formula, symmetry, system, functional, remark, result
hexagonal YSi₂, -, +3.6% shear deformation between [0001] and [1-100], r2SCAN, -, minimum optical phonon frequency ω_min at the Γ point (imaginary modes negative) 134.5 cm⁻¹
MgLa2SiO6, I4/m, +1.2% biaxial strain in the (001) plane, MACE-MPA-0 (machine-learned potential), -, E_strain 3.211 meV atom⁻¹; ⟨σ_∥⟩ (tension positive) 3.709 GPa
H4SnP2F2, C2/m, -2% biaxial strain in the (001) plane, DD-PBE0, -, calculated smallest direct gap 3.207 eV
CsRbNa2Zr2O6, Amm2, -, HSE06, -, cell volume per atom 17.3 A^3/atom
AuBiOTe, Cmme, at 3 GPa, PBEsol+D3(BJ), -, DOS within ~0.2 eV of E_F 0.027 states/eV per atom
RbKInF5, Pmmm, -, HSE06+BSE, -, binding energy of the first direct exciton 2.191 eV; excitation energy of the lowest-lying bright excitonic state 5.119 eV; index of refraction at 589 nm (excitons included) 1.481
In₄Al₄NAs₇, "R3m, #160", -, PBEsol, -, cell volume per atom 23.7 A^3/atom
Ti₃C₂N, "I4/mmm, #139", -, HSE06, -, single-crystal elastic constant C33 594.9 GPa; single-crystal elastic constant C44 230.8 GPa; VRH Poisson's ratio 0.187; polycrystalline longitudinal sound velocity 10.76 km s⁻¹; polycrystalline transverse sound velocity 6.679 km s⁻¹; θ_D^el 1027 K
Pb₅Si₃, "Amm2, #38", -, r2SCAN+SOC, -, enthalpy of formation 0.34 eV/atom
Mg4HgSeTe4, Imm2, -, LDA, -, conduction-band effective mass 0.14 m₀
PbGeSi₆, "R3m, #160", -, r2SCAN, without LO-TO splitting, highest Γ-point phonon frequency 473 cm⁻¹
Li4ZnN2, R-3m, -, PET-OMAD-S (machine-learned potential), -, bulk modulus B_0 68 GPa
Nb₂Ru₃Sn₂, "R3m, #160", -, MACE-MPA-0 (machine-learned potential), -, minimum optical phonon frequency ω_min at the Γ point (imaginary modes negative) 110.8 cm⁻¹
KAgZn3O4, Cm, +2.4% biaxial strain in the (010) plane, MACE-MPA-0 (machine-learned potential), -, minimum optical phonon frequency ω_min at the Γ point (imaginary modes negative) 40.34 cm⁻¹
TaRuAl, "P-62m, #189", -, SevenNet-0 (machine-learned potential), without LO-TO splitting, highest Γ-point phonon frequency 296 cm⁻¹
Co₃AgC, "Pm-3m, #221", -, r2SCAN, doubtful, polycrystalline longitudinal sound velocity 6.018 km s⁻¹; polycrystalline transverse sound velocity 3.277 km s⁻¹; θ_D^el 484.8 K
LiSnAs, "R-3m, #166", -1% equibiaxial strain in (10-10), PBEsol, without LO-TO splitting, highest Γ-point phonon frequency 341 cm⁻¹
Ca₈Pd₃Au, "P422, #89", -, HSE06, -, enthalpy of formation -0.56 eV/atom
Cd₂HgZnSe₄, "Cm, #8", "ε_biax = +1.6% in the (001) plane, all other strains zero", r2SCAN, without LO-TO splitting, highest Γ-point phonon frequency 192 cm⁻¹
BaPdO₃, "P6₃mc, #186", -, WC, -, enthalpy of formation -1.72 eV/atom
CaZrSb, "P4/nmm, #129", -, HSE06, -, minimum optical phonon frequency ω_min at the Γ point (imaginary modes negative) 93.61 cm⁻¹
NbV2C2, R-3m, -, PET-MAD-S 1.6 (machine-learned potential), -, bulk modulus B_0 212 GPa
W3VGeSi7, P4mm, -, rVV10, -, DOS within ~0.4 eV of E_F 0.248 states/eV per atom
LuCoIrGe2, I-4m2, +1.5% biaxial strain in the (001) plane, PET-OMat-S (machine-learned potential), -, minimum optical phonon frequency ω_min at the Γ point (imaginary modes negative) 82.56 cm⁻¹